compound, space group, case, functional, remark, result
Au2Zr, #139, "(1 0 0) face, thickness t = 5.3 Å", DFT-PBEsol, doubtful, "near-Fermi-level density of states (DOS, window half-width ≈ 0.2 eV) 0.802 states/eV per atom"
YPt2In, -, "(010) film, about 9 Å thick (on the ordered crystal's own axes)", DFT-PBEsol, -, "near-Fermi-level density of states (DOS, window half-width ≈ 0.2 eV) 0.456 states/eV per atom"
TiRb2F5, #71, -, DFT-PBEsol, -, "near-Fermi-level density of states (DOS, window half-width ≈ 0.2 eV) 0.340 states/eV per atom; near-EF spin polarization 100 %; largest local magnetic moment (spin contribution) 0.760 μ_B"
LaAu2, -, "(110) film, about 8 Å thick, with Ag for the outermost Au", BEEF-vdW, -, "near-Fermi-level density of states (DOS, window half-width ≈ 0.2 eV) 0.856 states/eV per atom"